[hybrid DFT (HSE06)] In2 Pd1 Zr1, slab cut parallel to the (001) plane, ~10 Å thick, indexed on the ordered crystal's axes, outermost In replaced by Tl: density of electronic states g(E) within roughly 0.2 eV on either side of the Fermi level = 0.433 states/eV per atom
[MACE-MPA-0 (machine-learned potential)] rhombohedral Ni1 O6 Sr4 in R-3c, #167: B0 = 80 GPa
[r2SCAN+SOC] triclinic Au1 S2 Sb1 in P-1, #2 (remark: doubtful: it includes the strain energy of another functional's geometry): E_form = -0.2 eV atom⁻¹
[r2SCAN+rVV10] monoclinic Co5 Ir1 Pd6 in Cm, #8, closely spaced impurity pair (remark: doubtful: it includes the strain energy of another functional's geometry): defect pairing energy (negative when pairing is favourable) = 0.052 eV
[DFT (PBEsol)] tetragonal Pd2 Si2 Zr1 in I4/mmm, #139, neutral silicon vacancy defect (VSi), supercell of 25 atoms: density of electronic states g(E) within roughly 0.4 eV on either side of the Fermi level = 0.544 states/eV per atom
[r2SCAN+SOC] trigonal Sn2 Ta1 Ti3 in P-3m1, #164, (10-10) facet, thickness t = 8.1 Å: density of electronic states g(E) within roughly 0.2 eV on either side of the Fermi level = 1.058 states/eV per atom
[DFT (PBEsol)] monoclinic B1 Ba2 Ge2 Ir2 in C2/m, #12, (010) facet, thickness t = 6.4 Å: γ_surf = 1.1 J m⁻²
[DFT (PBEsol)] orthorhombic nickel metavanadate in Amm2, #38: calculated energy separation between the highest filled and lowest empty states = 0.152 eV, calculated largest spacing between adjacent energy levels near the Fermi level = 0.222 eV